Calculated properties

PET-OMAD-S (machine-learned potential) gives CuAu-ordered AlGaN2 in P-4m2, no. 115 a bulk modulus of 188 GPa. HSE06 predicts that Cs3Tl2InO6 in C2/m, no. 12 has a calculated band gap of 2.38 eV. WC predicts that fluorite-type SrCl2 in Fm-3m, no. 225 (+2.4% biaxial strain in (111), no Poisson relaxation) has a calculated band gap of 5.02 eV. In experiments on unstrained SrCl2 (Fm-3m), the band gap is 7.5 eV. PET-OMat-S (machine-learned potential) predicts that Zr4CN3 in Pmmm (remark: without LO-TO splitting) has a highest Γ-point phonon frequency of 565 cm^-1.